{"compound": "CaAu4Zn2Ga", "space_group": "R-3m", "method": "r2SCAN", "quadrupole coupling size (Zn) [MHz]": 18.5, "highest NQR line (Zn) [MHz]": 5.54, "field gradient Vzz (Ga) [×10²¹ V/m²]": 2.40, "field gradient's asymmetry (Ga)": 0.00, "quadrupole coupling size (Ga) [MHz]": 9.93, "highest NQR line (Ga) [MHz]": 4.97}